Calculated properties

* clean Cu(111), octylphosphonic acid adsorbed, 1.48 nm² cell: transition-state theory on optB88-vdW//r²SCAN+rVV10 (remark: not checked against measurements; crowded by its periodic images) Arrhenius activation energy of molecular desorption at 250 °C 1.67 eV, lg(k_des/s⁻¹), molecular desorption, T = 150 °C 0.3, lg(k_des/s⁻¹), molecular desorption, T = 250 °C 4.1, lg(k_des/s⁻¹), molecular desorption, T = 350 °C 6.7, lg(k_des/s⁻¹), molecular desorption, T = 450 °C 8.5
* model Ru native oxide: disordered RuO₂ overlayer on Ru(0001), 3.8 OH per nm², tricarbonyl(trimethylenemethane)ruthenium adsorbed on a full inhibitor layer of bis(dimethylamino)dimethylsilane (bound by SiMe2(NMe2)2 + H* → SiC4H12N* + C2H7N; 1.9 per nm²), less one molecule per cell,, 1.57 nm² cell: transition-state theory on rev-vdW-DF2//r²SCAN+rVV10 (remark: not checked against measurements; its electronic state is in doubt; one patch of a glass that a learned potential made; with estimated vibrations) Arrhenius activation energy of molecular desorption at 250 °C 0.57 eV, lg(k_des/s⁻¹), molecular desorption, T = 150 °C 10.8, lg(k_des/s⁻¹), molecular desorption, T = 250 °C 12.1, lg(k_des/s⁻¹), molecular desorption, T = 350 °C 13.0